| Crystal | Symmetry | System | Method | Calculated electronic band gap [eV] | measured |
|---|---|---|---|---|---|
| MgFeS<sub>2</sub>O<sub>8</sub> | C2/m, monoclinic | 1/1 superlattice | HSE06 | 4.30 | - |
| AsSbSe<sub>2</sub>Te | - | atomically thin sheet, bilayer, 180° twist, Se on top of Se | LDA | 0.41 | - |
| VTe<sub>2</sub> (vanadium ditelluride) | - | atomically thin sheet, bilayer, 180° twist, Te on top of Te | LDA | 0.00 | - |
| TaSe<sub>2</sub> (tantalum diselenide) | - | atomically thin sheet, bilayer, parallel stacking, Se above a hollow site | PBE+D3(BJ) | 0.00 | - |
| Nb<sub>2</sub>CN | P4/nmm, tetragonal | - | LDA | 0.00 | - |
| TiTe<sub>2</sub> (titanium ditelluride) | - | atomically thin sheet, parallel-stacked bilayer with Te directly above non-interfacial Te | LDA | 0.00 | - |
| PbSb<sub>2</sub>Te<sub>4</sub> | - | atomically thin sheet, parallel-stacked bilayer with Te directly above non-interfacial Te | PBE | 0.40 | - |
| Al<sub>2</sub>SeS | - | atomically thin sheet | HSE06 | 2.87 | - |
| ScGaO<sub>3</sub> | R3c, rhombohedral | - | PBEsol | 3.87 | - |
| MnFeS2O8 | Amm2 | 2 + 2 superlattice | LDA+U | 3.50 | - |
| ScAlB<sub>2</sub>N<sub>4</sub> | P3m1, trigonal | 1/1 superlattice | HSE06 | 3.11 | - |
| CuAu-ordered Ga<sub>2</sub>SbAs | - | 1/1 superlattice | B3LYP | 0.89 | GaAs0.5Sb0.5 (alloy, F-43m): band gap = 0.81 eV |